Computed values

CaPdLiZn (R3m)
functional: r²SCAN
ab-plane ρ × λ: 10.93 10⁻¹⁶ Ω m²
bulk resistivity × MFP, c direction: 16.34 10⁻¹⁶ Ω m²

TiRu₂In (Fm3̄m)
functional: rev-vdW-DF2
volume per atom: 15.7 Å³/atom

AlSiS (R-3m), -0.75% biaxial strain in the (0001) plane
functional: LDA
elastic strain energy: 1.076 meV/atom
direction-averaged in-plane stress σip (positive for tension): -1.120 GPa

W₂GaC (R3m), +1.2% biaxial strain in the (0001) plane
functional: PBEsol
lowest zone-center optical phonon frequency (negative if imaginary): 113.4 cm⁻¹

MoNiAl (P6̄m2)
functional: HSE06
remark: doubtful; without LO-TO splitting
ω_max(Γ): 371 cm⁻¹

LaIrSb2 (P4/nmm)
functional: r2SCAN+SOC
volume per atom: 25.1 Å³/atom

TiSn₃Se₈ (P2/m)
functional: LDA
electronic DOS in a window of about ±0.4 eV centered on the Fermi energy: 0.324 states/eV per atom

CuCd₂AlS₄ (I4̄), on the lattice of CuHg2AlS4
functional: PBEsol
remark: without LO-TO splitting
ω_max(Γ): 423 cm⁻¹

Cd3ZnSe3Te (P3m1)
functional: r2SCAN-L
electron band mass: 0.10 m₀

HgGa₂SeTe₃ (P1)
functional: HSE06
calculated E_gap: 1.50 eV

cobalt carbodiimide (CoCN₂) (P6₃/mmc), -3% biaxial strain in the (0001) plane
functional: r2SCAN+rVV10
volume per atom: 8.3 Å³/atom

NaFePb₂O₆ (R3)
functional: PBEsol
remark: doubtful; without LO-TO splitting
ω_max(Γ): 584 cm⁻¹

ordered NbAs₀.₂₅P₀.₇₅ (C2), -0.75% biaxial strain in the (001) plane
functional: r²SCAN
lowest zone-center optical phonon frequency (negative if imaginary): 150.3 cm⁻¹

ordered MgS₀.₅Se₀.₂₅Te₀.₂₅ (R3m)
functional: HSE06
electron band mass: 0.24 m₀

K2SrNi2S4 (C2/m)
functional: HSE06
net magnetic moment μ: 0.44 μB/atom

CaYZn₄ (F4̄3m)
functional: PET-OMat-S (machine-learned potential)
formation energy per atom: -0.30 eV atom⁻¹